First-principles data

r2SCAN run on La2TcN3 in Immm finished: G-modulus = 86 GPa, modulus of elasticity in tension = 219.3 GPa
r2SCAN+U run on orthorhombic FeTi2O5 (iron dititanate) in Cmcm, No. 63 finished: G-modulus = 66 GPa, modulus of elasticity in tension = 177 GPa
r2SCAN+U run on tetragonal K2V3O8 in P4bm, No. 100 finished: G-modulus = 19 GPa, modulus of elasticity in tension = 50 GPa
r2SCAN run on wolframite-type manganese molybdate finished: G-modulus = 49 GPa, modulus of elasticity in tension = 131 GPa